First-principles data

Ba$_{2}$AlNbO$_{6}$ (Fm$\bar{3}$m), under biaxial strain of -1% in the (111) plane
functional: LAK
remark: doubtful: the result may have an error that comes from the set-up or the analysis
electron effective mass m*: 1.09 m₀

CoPt$_{4}$ (I4/mmm), under biaxial strain of +0.8% in the (001) plane
functional: PBEsol+DMFT
calculated band gap E$_{g}$: 0.0 eV

PdAg$_{2}$Sn$_{4}$ (R$\bar{3}$m)
functional: PBEsol
formation energy from the elements: -0.1 eV atom⁻¹

Sr$_{3}$Y$_{2}$MoO$_{9}$ (P$\bar{3}$m1)
functional: PET-OMat-S (machine-learned potential)
wavenumber of the lowest-lying optical phonon at the Brillouin zone centre (negative if imaginary): -147.8 cm-1

CaTl$_{2}$Se$_{2}$O$_{8}$ (R$\bar{3}$m), using the SrTl$_{2}$Se$_{2}$O$_{8}$ cell parameters
functional: HSE06
calculated lowest direct band-gap energy E$_{dir}$: 5.621 eV
hole effective mass (harmonic mean over directions): 2.051 m₀

NiAgAs (F$\bar{4}$3m)
functional: PBEsol
remark: without LO-TO splitting
highest phonon wavenumber at q = 0 (without LO–TO splitting): 231 cm-1

HfTiF$_{6}$ (Fm$\bar{3}$m)
functional: PBEsol
magnetic moment per atom: 0.2 μ_B/atom

ScMn3Au12 (P4/mmm)
functional: r2SCAN
remark: not the ground state
magnetic moment per atom: 0.9 μ_B/atom

Au$_{2}$SnBi (P3m1)
functional: MGGAC
calculated band gap E$_{g}$: 0.0 eV

Zr$_{5}$TaSi$_{4}$ (P4/m), under biaxial strain of +1.2% in the (001) plane
functional: r2SCAN
DOS within ~0.2 eV of E$_{F}$: 0.609 states/eV per atom
strain energy per atom: 4.646 meV atom⁻¹
half-trace of the in-plane stress tensor (compression negative): 3.370 GPa

AuSn$_{2}$Bi (P4/mmm)
functional: BLYP
volume: 29 Å3/atom

NbRu2Ni (P4/mmm), -3.6% biaxial strain in the (100) plane
functional: r2SCAN
volume: 13 Å3/atom

Co$_{2}$Pd$_{3}$Ni$_{3}$ (Pmmm)
functional: GAM
DOS within ~0.2 eV of E$_{F}$: 1.760 states/eV per atom
degree of spin polarisation around E$_{F}$: -83.98 %
largest local magnetic moment (spin contribution): 2.106 Bohr magnetons

BaCaSnBiO$_{6}$ (F$\bar{4}$3m)
functional: HSE06
calculated band gap E$_{g}$: 0.0 eV

Sr4ZnCdSi4O2S12 (P-4), +1% uniaxial strain along [100]
functional: r²SCAN+D3(BJ)-ATM
electron effective mass m*: 0.40 m₀

TcF$_{6}$ (P$\bar{3}$1m)
functional: r²SCAN+D3(BJ)
density: 3.829 g cm⁻³
average distance from each atom to its closest neighbor: 1.826 Å
cell length a: 4.841 Å
length of lattice vector c: 4.527 Å
mean Tc-site bond distance (CN = 6): 1.826 Å
experiment: TcF6 (cubic, Im-3m): density 3 g/cm³ (298 K)

Nb$_{2}$TaMo (Fm$\bar{3}$m)
functional: HSEsol
calculated band gap E$_{g}$: 0.0 eV

FeAg2CuO4 (P2/m), +4.5% shear strain between [010] and [001]
functional: PBEsol
magnetic moment per atom: 0.1 μ_B/atom

FeCo$_{2}$PdN (P4/mmm)
functional: r2SCAN
DOS within ~0.2 eV of E$_{F}$: 0.578 states/eV per atom
degree of spin polarisation around E$_{F}$: -75.69 %
largest local magnetic moment (spin contribution): 3.025 Bohr magnetons

NiCo2Ge2 (P4/mbm), at 5 GPa
functional: GAM
volume: 12 Å3/atom

Ac$_{2}$O$_{3}$ (P$\bar{3}$m1), under biaxial strain of -2% in the (0001) plane
functional: HSE06
calculated band gap E$_{g}$: 4.9 eV

AgInSn (C2/m)
functional: r2SCAN
volume: 25 Å3/atom

Mg$_{7}$MnO$_{8}$ (P4/mmm), +1% uniaxial strain parallel to [110]
functional: TASK
calculated band gap E$_{g}$: 2.3 eV

MgZnO$_{2}$ (C2/m)
functional: rigid-ion Morse (force field)
volume: 9 Å3/atom